With r²SCAN+U, we obtain for Pu₂Br₂Cl₃ in C2/m an on-site magnetic moment m_Pu of 5.17 Bohr magnetons and an on-site magnetic moment m_Br of -0.03 Bohr magnetons.
Calculations on C15 Laves phase CeIr₂ with r2SCAN yield an on-site magnetic moment m_Ce of 0.36 Bohr magnetons and an on-site magnetic moment m_Ir of -0.03 Bohr magnetons.
With r²SCAN+U, we obtain for Na₂NpO₃ in C2/m an on-site magnetic moment m_Np of 2.62 Bohr magnetons.
With r²SCAN+U, we obtain for Ba₂Cu₂NiF₁₂ in P-1 an on-site magnetic moment m_Cu of 1.16 Bohr magnetons and an on-site magnetic moment m_Ni of -1.59 Bohr magnetons.
Calculations on Ba₂UNpS₆ in P2₁/c with r²SCAN+rVV10 yield an on-site magnetic moment m_U of 1.38 Bohr magnetons and an on-site magnetic moment m_Np of 3.44 Bohr magnetons.
With r²SCAN+U+rVV10, we obtain for FrBiMnCl₆ in P312 an on-site magnetic moment m_Mn of 4.50 Bohr magnetons.
Calculations on Co₂Ni in Immm with r2SCAN yield an on-site magnetic moment m_Co of 1.96 Bohr magnetons and an on-site magnetic moment m_Ni of 0.75 Bohr magnetons.
Calculations on Tl2FePuO8 in P-1 with r2SCAN yield an on-site magnetic moment m_Fe of 3.06 Bohr magnetons and an on-site magnetic moment m_Pu of 1.87 Bohr magnetons.